| Formula | Space group | Case | Theory | Remark | Result | lab value |
|---|---|---|---|---|---|---|
| potassium lithium zinc telluride (KLiZnTe2) | I-4m2, tetragonal | - | PET-OMAD-S (machine-learned potential) | - | Voigt–Reuss–Hill shear modulus 10.80 GPa; Young's modulus (Voigt–Reuss–Hill average) 27.93 GPa; elastic constant C11 54.30 GPa; elastic constant C12 7.02 GPa; elastic constant C13 11.64 GPa; elastic constant C33 35.86 GPa | - |
| PtAl4Ga intermetallic | P4/mmm, tetragonal | - | DFT (r2SCAN) | - | V/N 17.6 A^3/atom | - |
| Fe7Ni3 | C2/m | +2% uniaxial strain along [001], other dimensions held | DFT (r2SCAN) | - | magnetic moment 2.12 μ_B/atom | unstrained Fe0.7Ni0.3 (alloy): saturation moment per atom 2.272 μB (2 K, mean moment, mainly bcc with minor fcc before annealing) |
| zinc gallium tin nitride (ZnGa2SnN4) | Pm, monoclinic | - | SOGGA11 | - | hole effective mass (harmonic mean over directions) 0.294 m_0; Voigt–Reuss–Hill shear modulus 75.82 GPa; Young's modulus (Voigt–Reuss–Hill average) 197.6 GPa; ν_VRH 0.303; v_L (polycrystal) 6.497 km/s | - |
| TaW8 intermetallic | I4/mmm, tetragonal | - | DFT (PBEsol) | - | calculated electronic band gap 0.00 eV | - |
| cubic CsPbCl3 | - | - | SCAN | - | hole effective mass (harmonic mean over directions) 0.201 m_0 | - |
| Nb3Au2 intermetallic | I4/mmm, tetragonal | - | DFT (r2SCAN) | - | B_0 186 GPa | - |
| K4NaLiB2P4 | Cm | at 3 GPa | DFT (r2SCAN) | - | electron effective mass m* 0.92 m_0 | - |
| MgPtGa | I4mm | - | DFT (r2SCAN) | - | ΔH_f -0.66 eV atom⁻¹ | - |
| In4SeS | Amm2 | +1% biaxial strain in the (001) plane | hybrid DFT (HSE06) | - | mean density of states in a window of roughly ±0.2 eV centred on E_F 0.173 states/eV per atom; E_strained − E_unstrained 1.124 meV atom⁻¹; mean in-plane stress σ_∥ (positive = tensile) 0.671 GPa | - |
| InCrFCl2 | P4/mmm, tetragonal | uud state | DFT (PBEsol) | - | calculated electronic band gap 0.00 eV | - |
| strontium vanadium oxide (Sr2V3O8) | C2/m, monoclinic | - | DFT (PBEsol) | - | ΔH_f -2.69 eV atom⁻¹ | - |
| Ga2TeSe | P3m1 | P3m1 order with 0% unlike pairs | MS1 | doubtful: it includes the strain energy of another functional's geometry | energy relative to the P-6m2 ordering with 33% unlike pairs 1.297 meV atom⁻¹ | - |
| C16H11IO | P1, triclinic | pressure: 1 GPa | GLLB-SC | - | electron effective mass m* 2.75 m_0 | - |
| TaMo15 | Pm-3m | +1% biaxial strain in the (001) plane | DFT (r2SCAN) | - | V/N 16.0 A^3/atom | - |
| lead niobium oxide (Pb3Nb2O8) | R-3m, rhombohedral | - | DFT (r2SCAN) | - | ΔH_f -2.15 eV atom⁻¹ | - |
| Cr7Ni intermetallic | Im-3m, cubic | - | DFT (PBEsol) | doubtful | V/N 11.2 A^3/atom | - |
| magnesium titanium fluoride (MgTiF6) | P-31c, trigonal | - | PET-MAD-S 1.6 (machine-learned potential) | - | V/N 12.1 A^3/atom | - |
| AsS2 | P-3m1, trigonal | - | PET-OMat-S (machine-learned potential) | doubtful: it includes the strain energy of another functional's geometry | energy relative to the C2/m phase 82.44 meV atom⁻¹ | - |
| tantalum tungsten arsenide (Ta3WAs4) | Cc, monoclinic | - | BLYP | - | mean density of states in a window of roughly ±0.4 eV centred on E_F 0.414 states/eV per atom | - |
| GdPd2In3 intermetallic | P6/mmm, hexagonal | - | MGGAC | - | mean density of states in a window of roughly ±0.2 eV centred on E_F 0.416 states/eV per atom; spin polarization around the Fermi energy -9.55 %; maximum local spin moment 6.923 Bohr magnetons | - |
| lead tin sulfide (PbSn2S3) | P-3m1, trigonal | with the lattice vectors of PbSn2Se3 | DFT (r2SCAN) | without LO-TO splitting | ω_max(Γ) 209 1/cm | - |
| Al3GaNPAs2 | Cm, monoclinic | - | hybrid DFT (HSE06) | - | calculated direct band gap 1.329 eV; median energy of optical transitions 5.459 eV | - |
| Ti2W10Al3Cu | Fmm2 | +4.5% biaxial strain in the (001) plane | HISS | - | mean density of states in a window of roughly ±0.4 eV centred on E_F 0.544 states/eV per atom | - |
| Sc3IrRhGa | I4/mmm | - | GAM | - | V/N 17.7 A^3/atom | - |
| Sr2AuAsO6 | C2/m, monoclinic | under biaxial strain of -0.75% in the (010) plane | mBJ | - | calculated electronic band gap 2.56 eV | - |
| Cs2CdSnTeSe3 | Cm, monoclinic | - | MACE-MPA-0 (machine-learned potential) | without LO-TO splitting | ω_max(Γ) 205 1/cm | - |
| B1 NbC | - | - | MEAM (force field) | - | Voigt–Reuss–Hill shear modulus 166.3 GPa; Young's modulus (Voigt–Reuss–Hill average) 429.3 GPa; elastic constant C11 552.5 GPa; elastic constant C12 235.7 GPa; elastic constant C44 171.8 GPa; ν_VRH 0.290 | shear modulus 188 GPa (B1, 300 K), Young's modulus 580 GPa, C11 620 GPa (rock salt, single crystal), C12 200 GPa (rock salt, single crystal), C44 150 GPa (rock salt, single crystal), Poisson's ratio 0.22 (cubic, 293 K) |
| potassium nickel telluride (KNi2Te2) | I4/mmm, tetragonal | - | hybrid DFT (HSE06) | doubtful: it relaxed to a cell whose proportions differ from the given one's by over 8% | min. optical phonon freq. at Γ (imag. as negative) -71.95 1/cm | - |
| FeAg8 intermetallic | I4/mmm, tetragonal | - | DFT (LDA) | - | mean density of states in a window of roughly ±0.2 eV centred on E_F 0.760 states/eV per atom; spin polarization around the Fermi energy -66.95 %; maximum local spin moment 2.817 Bohr magnetons | - |
| molybdenum tungsten germanide (MoWGe4) | Cmmm, orthorhombic | pressure: 4 GPa | DFT (PBEsol) | - | mean density of states in a window of roughly ±0.2 eV centred on E_F 0.251 states/eV per atom | - |
| fcc Ar | - | pressure: 4 GPa | DFT (LDA) | - | calculated direct band gap 8.948 eV | Ar (solid, Fm-3m) at ambient pressure: band gap 14.3 eV (solid, not at room temperature) |